Computed values

Q: What does HSE06-D3(BJ)//r2SCAN+rVV10 with a ωB97M-V cluster correction give for the reaction SnCl4(g) + H* → SnCl3* + HCl(g) (exchange with a surface group; the two bonds swap partners) at a surface Si atom on H-passivated Si(110) (1.25 nm² cell) (remark: not checked against measurements)?
A: The adsorption energy before reaction (negative if bound) is -0.44 eV, the energy of the separated products relative to the separated reactants is -0.18 eV, the energy of the adsorbed products relative to the separated reactants, before desorption is -0.43 eV and the desorption energy E_des (gaseous product) is 0.25 eV.